Calculated properties

- UNa$_{2}$O$_{2}$Se$_{2}$ (C2/m): DFT (r2SCAN) minimum U–O interatomic distance 1.84 Å, minimum Na–O interatomic distance 2.47 Å, minimum U–Se interatomic distance 2.82 Å
- Re$_{4}$Sr$_{11}$O$_{24}$ (I4$_{1}$/a): DFT (r2SCAN) energy above the convex hull 0.0 meV per atom, cohesion energy 5.73 eV/atom, crystal density 6.31 g/cm³, formation energy per atom including spin-orbit coupling -2.697 eV/atom
- NbSrF$_{7}$ (P2$_{1}$/m): DFT (r2SCAN) mean atoms-in-molecules (AIM) charge on Sr 1.78 e, mean atoms-in-molecules (AIM) charge on Nb 3.16 e, mean atoms-in-molecules (AIM) charge on F -0.71 e
- Ga$_{2}$Rh$_{2}$Sr (Fddd): DFT (r2SCAN) Sr 4d contribution to N(E$_{F}$) in states per eV per Sr atom 0.012, Rh 4d contribution to N(E$_{F}$) in states per eV per Rh atom 0.015, Ga 4s contribution to N(E$_{F}$) in states per eV per Ga atom 0.003, Ga 4p contribution to N(E$_{F}$) in states per eV per Ga atom 0.013